First-principles data

| Crystal | System | Theory | Result |
|---|---|---|---|
| first transition state in the aqueous cleavage of the Si-O bond of SiH-O at a corner of the cage Si4O6, whose other corners bear H (a cluster model of hydrogen silsesquioxane) by water (helped by H3PO4) | 3 further explicit waters, etchant at 1 mol/L, associative path; at this point: Si-O forms | B3LYP-D4/C-PCM | Si–O_LG distance (LG: leaving group) 1.680 Å; abs(ν_imag) 72 cm-1; internuclear distance of the nascent Si–O bond 2.274 Å; angle of the bond being formed to the leaving-group bond 85 deg |
| first transition state in the aqueous cleavage of the Si-O bond of Si-OH at a corner of the cage Si4O6, whose other corners bear H (a cluster model of SiO2) by HF | 3 further explicit waters, etchant at 1 mol/L, associative path; at this point: Si-F forms | B3LYP-D4/C-PCM | Si–O_LG distance (LG: leaving group) 1.616 Å; abs(ν_imag) 180 cm-1; internuclear distance of the nascent Si–F bond 2.344 Å; angle of the bond being formed to the leaving-group bond 76 deg |
| gas-phase reaction SiCl(CH3)3 + SiH3OH → Si(CH3)3(OSiH3) + HCl | second reactant: a molecular model of a lone silanol, in its smallest model; surface modeled: silica | ωB97X-D3(BJ) | length of the new silicon–oxygen bond in the first reaction product 1.66 Å; Mayer bond order of the new Si-O bond in the first product 1.06; reaction-centre Si charge in the first product by Hirshfeld partitioning 0.46 e; H-Cl bond length in the second product (bond formed by the reaction) 1.28 Å; Mayer bond order (MBO) of the newly formed H–Cl bond in the second product 0.99 |
| intermediate species in Si–O bond rupture through attack of OH⁻ on Si(OH)3-OSiH3 (a molecular model of SiO2) in aqueous medium | 3 further explicit waters, etchant at 1 mol/L, associative path; at this point: adduct | B3LYP-D4/C-PCM | Si–O_LG distance (LG: leaving group) 1.771 Å |
| the second transition state in the aqueous cleavage of the Si-O bond of Si(OSiH3)(OH)2-OSiH3 (a cluster model of SiO2) by HF with H3O⁺ | 3 further explicit waters, etchant at 1 mol/L, its parts already together, associative path; at this point: H transfer | B3LYP-D4/C-PCM | Si–O_LG distance (LG: leaving group) 1.656 Å; abs(ν_imag) 486 cm-1 |
| the second transition state in the aqueous cleavage of the Si-O bond of Si(OSiH3)2(OH)-OSiH3 (a cluster model of SiO2) by HF2⁻ | 3 further explicit waters, etchant at 1 mol/L, associative path; at this point: H transfer | B3LYP-D4/C-PCM | Si–O_LG distance (LG: leaving group) 1.853 Å; abs(ν_imag) 121 cm-1 |
| second transition state in the aqueous cleavage of the Si-O bond of Si(OPO(OH)2)(OSiH3)2-OSiH3 (a cluster model of SiO2) by water | 3 further explicit waters, in pure water, associative path; at this point: H transfer | B3LYP-D4/C-PCM | Si–O_LG distance (LG: leaving group) 1.682 Å; abs(ν_imag) 498 cm-1 |
| the second transition state in the aqueous cleavage of the Si-O bond of Si(OH)2F-OSiH3 (a cluster model of SiO2) by H2PO4⁻ | 3 further explicit waters, etchant at 1 mol/L, associative path; at this point: H transfer | B3LYP-D4/C-PCM | Si–O_LG distance (LG: leaving group) 1.882 Å; abs(ν_imag) 474 cm-1 |
| first intermediate in the aqueous cleavage of the Si-O bond of SiF2-O in the ring SiF2O(SiH2O)4 (a cluster model of SiO2) by water | 3 further explicit waters, in pure water, associative path; at this point: adduct | B3LYP-D4/C-PCM | Si–O_LG distance (LG: leaving group) 1.645 Å |
| fourth intermediate in the aqueous cleavage of the Si-O bond of SiF3-OSiF3 (a cluster model of SiO2) by HF2⁻ | 3 further explicit waters, etchant at 1 mol/L, associative path; at this point: adduct | B3LYP-D4/C-PCM | Si–O_LG distance (LG: leaving group) 1.781 Å |
| the fourth intermediate in the aqueous cleavage of the Si-O bond of SiF2-O in the ring SiF2O(SiH2O)3 (a cluster model of SiO2) by HF | 3 further explicit waters, etchant at 1 mol/L, associative path; at this point: adduct | B3LYP-D4/C-PCM | Si–O_LG distance (LG: leaving group) 1.943 Å |
| product complex of the gas-phase ligand exchange Al(CH3CH(CH3)O)(CH3)2 + SiH2Cl2 → Al(CH3)2Cl + SiH2ClOCH(CH3)2 | in the singlet electronic state | ωB97X-D3(BJ) | Si-O internuclear distance for the bond formed in going from reactants to products 1.70 Å; Mayer bond index of the Si-O bond that the reaction creates 0.89 |
| first transition state in the aqueous cleavage of the Si-O bond of Si(C2H5)(OH)2-OSiH3 (a cluster model of a low-k film or a silane's monolayer) by F⁻ | 3 further explicit waters, etchant at 1 mol/L, associative path; at this point: Si-F forms | B3LYP-D4/C-PCM | Si–O_LG distance (LG: leaving group) 1.681 Å; abs(ν_imag) 153 cm-1; internuclear distance of the nascent Si–F bond 2.269 Å; angle of the bond being formed to the leaving-group bond 171 deg |
| second transition state (TS2) in the mechanism by which HF cleaves the Si–O bond of Si(OH)3-OSiH3 (a cluster representing SiO2) in water | 2 further explicit waters, etchant at 1 mol/L, associative path; at this point: H transfer | B3LYP-D4/C-PCM | Si–O_LG distance (LG: leaving group) 1.816 Å; abs(ν_imag) 417 cm-1 |
| intermediate in the aqueous cleavage of the Si-O bond of Si(OH)3-OSiH3 (a cluster model of SiO2) by HO2⁻ (keeping its O-O bond) | 3 further explicit waters, etchant at 1 mol/L, associative path; at this point: adduct | B3LYP-D4/C-PCM | Si–O_LG distance (LG: leaving group) 1.732 Å |
| the second transition state in the aqueous cleavage of the Si-O bond of SiF3-OSiH3 (a cluster model of SiO2) by HF with HCl | 3 further explicit waters, etchant at 1 mol/L, its parts already together, associative path; at this point: H transfer | B3LYP-D4/C-PCM | Si–O_LG distance (LG: leaving group) 1.711 Å; abs(ν_imag) 606 cm-1 |
| TS2 (Si–O hydrolysis by H2O, SiO2 model cluster Si(OSiH3)2(OH)-OSiH3, aqueous phase) | 3 further explicit waters, in pure water, associative path; at this point: H transfer | B3LYP-D4/C-PCM | Si–O_LG distance (LG: leaving group) 1.758 Å; abs(ν_imag) 412 cm-1 |
| intermediate state in Si-O bond cleavage by HF(aq) in SiO2 modeled as the cluster Si(OH)3-OSiH3 | no further explicit waters, etchant at 1 mol/L, associative path; at this point: adduct | B3LYP-D4/C-PCM | Si–O_LG distance (LG: leaving group) 1.641 Å; Si–F bond distance (new bond) 1.682 Å; angle between the newly bound group and the leaving group at the reaction center 97 deg |
| first intermediate in NH3-induced Si–O bond rupture in water for a Si(OSiH3)F2–OSiH3 cluster representing SiO2 | 3 further explicit waters, etchant at 1 mol/L, associative path; at this point: adduct | B3LYP-D4/C-PCM | Si–O_LG distance (LG: leaving group) 1.644 Å; Si–N bond distance (new bond) 1.918 Å; angle between the newly bound group and the leaving group at the reaction center 91 deg |
| second intermediate in the aqueous cleavage of the Si-O bond of Si(OH)2F-OSi(OH)3 (a cluster model of SiO2) by water (helped by H2PO4⁻) | 3 further explicit waters, etchant at 1 mol/L, associative path; at this point: adduct | B3LYP-D4/C-PCM | Si–O_LG distance (LG: leaving group) 1.742 Å |
| third transition state in the aqueous cleavage of the Si-O bond of Si(OH)3-OGe(OH)3 (a cluster model of SiGe's oxide) by HF with H3O⁺ | 3 further explicit waters, etchant at 1 mol/L, its parts already together, associative path; at this point: Si-O breaks | B3LYP-D4/C-PCM | Si–O_LG distance (LG: leaving group) 2.299 Å; abs(ν_imag) 112 cm-1 |
| first transition state in the aqueous cleavage of the Si-O bond of Si(OH)3-OHf(OH)3 (a cluster model of a silicate of Hf) by water (helped by H3PO4) | 3 further explicit waters, etchant at 1 mol/L, associative path; at this point: Si-O forms and H transfer | B3LYP-D4/C-PCM | Si–O_LG distance (LG: leaving group) 1.661 Å; abs(ν_imag) 496 cm-1; internuclear distance of the nascent Si–O bond 1.860 Å; angle of the bond being formed to the leaving-group bond 89 deg |
| the second intermediate in the aqueous cleavage of the Si-O bond of Si(OSiH3)F2-OSiH3 (a cluster model of SiO2) by NH2OH (by its O) | 3 further explicit waters, etchant at 1 mol/L, associative path; at this point: adduct | B3LYP-D4/C-PCM | Si–O_LG distance (LG: leaving group) 1.732 Å |
| aqueous SiF2-O in the ring SiF2O(SiH2O) | prior to attack on the bond marked by the dash | B3LYP-D4/C-PCM | Si–O_LG distance (LG: leaving group) 1.643 Å |
| intermediate state in Si-O bond cleavage by H2SO4(aq) in SiO2 modeled as the cluster Si(OSiH3)(OH)2-OSiH3 | 3 further explicit waters, etchant at 1 mol/L, its parts already together, associative path; at this point: adduct | B3LYP-D4/C-PCM | Si–O_LG distance (LG: leaving group) 1.906 Å |
| first intermediate in the aqueous cleavage of the Si-O bond of SiF3-OSiH3 (a cluster model of SiO2) by HF with acetic acid | 3 further explicit waters, etchant at 1 mol/L, its parts already together, associative path; at this point: adduct | B3LYP-D4/C-PCM | Si–O_LG distance (LG: leaving group) 1.643 Å |
| first intermediate in the aqueous cleavage of the Si-O bond of Si(OSiH3)2F-OSiH3 (a cluster model of SiO2) by two HF | 3 further explicit waters, etchant at 1 mol/L, its parts already together, associative path; at this point: adduct | B3LYP-D4/C-PCM | Si–O_LG distance (LG: leaving group) 1.689 Å |
| first transition state in the aqueous cleavage of the Si-O bond of Si(OSiH3)2(SiH3)-OSiH3 (a cluster model of silicon's native oxide) by F⁻ | 3 further explicit waters, etchant at 1 mol/L, associative path; at this point: Si-F forms | B3LYP-D4/C-PCM | Si–O_LG distance (LG: leaving group) 1.652 Å; abs(ν_imag) 76 cm-1; internuclear distance of the nascent Si–F bond 2.226 Å; angle of the bond being formed to the leaving-group bond 82 deg |
| intermediate in the aqueous cleavage of the Si-O bond of Si(OH)3-OSi(OH)3 (a cluster model of SiO2) by water | 1 further explicit water, in pure water, associative path; at this point: adduct | B3LYP-D4/C-PCM | Si–O_LG distance (LG: leaving group) 1.661 Å |
| first intermediate in the aqueous cleavage of the Si-O bond of SiF3-OSi(OH)2F (a cluster model of SiO2) by F⁻ | 3 further explicit waters, etchant at 1 mol/L, associative path; at this point: adduct | B3LYP-D4/C-PCM | Si–O_LG distance (LG: leaving group) 1.644 Å |
| gaseous SiOCl | name: chlorooxosilicon | ωB97X-D3(BJ) | Si–O interatomic distance 1.520 Å; Si–Cl interatomic distance 2.044 Å; θ_Cl-Si-O 125 deg |
| Si(CH3)3(OCH3)···Si(NH2)(OSiH3)3 reactant complex on the gas-phase pathway to Si(CH3)3(NH2) + Si(OCH3)(OSiH3)3 | singlet; second reactant: a molecular model of an amino group on oxide; surface modeled: silicon oxynitride | ωB97X-D3(BJ) | length of the Si–O bond that is cleaved in the reaction 1.67 Å; MBO(Si–O) for the bond broken during the reaction 1.00; length of the Si–N bond that is cleaved in the reaction 1.69 Å; MBO(Si–N) for the bond broken during the reaction 1.31; Si-N internuclear distance for the bond formed in going from reactants to products 4.14 Å; Mayer bond index of the Si-N bond that the reaction creates 0.00 |